First-principles data

When BeAl2C2 (P-3m1) is calculated with LDA, the atomic volume is 9.6 Å3/atom. We ran GGA-PBEsol on tetragonal BaO2 (at 2.5 GPa) and found that its average electron effective mass is 0.55 m₀.